First-principles data

Within r²SCAN+rVV10, C12H12Cl4N2Pd (space group No. 2) is found to have an electron density of states mass of 1.4 m_e, an effective density of conduction states at 300 K of 4.2e+19 per cm³, a distance to the next conduction band of 0.56 eV, a hole mass of 4.0 m_e, a hole density of states mass of 6.6 m_e and an effective density of valence states at 300 K of 4.2e+20 per cm³. Y3Rh9Zn3Si2 (space group No. 189) was studied in r2SCAN, where its mean Bader charge (Y) equals 1.70 e, its mean Bader charge (Rh) equals -0.85 e, its mean Bader charge (Zn) equals 0.29 e and its mean Bader charge (Si) equals 0.82 e. Within r2SCAN, Bi2Cu(SeO3)4 (space group No. 14) is found to have a sizes of spin moments (with spin-orbit coupling, Cu) of 0.67 μB and a net spin moment (with spin-orbit coupling) of 1.00 μB per formula unit. Ag3VCl2F6 (space group No. 12) was studied in r2SCAN, where its mean electron effective mass equals 17.00 electron masses. Experiment gives Ge2Se3 (amorphous) an optical gap of 1.8 eV. Ge2Se3 (space group R-3m) was studied in HSE06, where its theoretical band gap equals 0.00 eV. Within r2SCAN, In5Sn2 (space group No. 12) is found to have a states at the Fermi level of 0.40 per eV per atom. Within r2SCAN, Nb4AgGaC2 (space group P-6m2) is found to have an elastic constant (C11) of 309 GPa, an elastic constant (C12) of 115 GPa, an elastic constant (C13) of 121 GPa, an elastic constant (C33) of 262 GPa and an elastic constant (C44) of 64.6 GPa. Y3Ni2In4 (space group No. 174) was studied in r2SCAN, where its states at the Fermi level per eV per atom of its element (Y 4d) equals 0.45, its states at the Fermi level per eV per atom of its element (Ni 3d) equals 0.23, its states at the Fermi level per eV per atom of its element (In 5s) equals 0.017 and its states at the Fermi level per eV per atom of its element (In 5p) equals 0.22. MnSbF4 (space group No. 141) was studied in r²SCAN+U, where its electron density of states mass equals 3.7 m_e, its effective density of conduction states at 300 K equals 1.8e+20 per cm³, its distance to the next conduction band of its spin equals 1.10 eV, its hole mass equals 0.69 m_e, its hole density of states mass equals 2.6 m_e and its effective density of valence states at 300 K equals 1e+20 per cm³. The 99Ru Mössbauer spectrum of MgMoRu2 (space group Fm-3m) was studied in r2SCAN, where its isomer shift against Ru metal (Ru) equals -0.13 mm/s and its quadrupole coupling (Ru) equals 0.00 mm/s. Within r2SCAN, Gd3Lu13O24 (space group No. 5) is found to have an electron density of states mass of 0.48 m_e, an effective density of conduction states at 300 K of 8.4e+18 per cm³, a distance to the next conduction band of its spin of 0.62 eV, a distance to the conduction bottom of the other spin of 0.00 eV, a hole mass of 4.3 m_e and a hole density of states mass of 3.8 m_e. Within r²SCAN+rVV10, Na2HgSe2 (space group No. 139) is found to have a mean electron effective mass of 0.31 electron masses.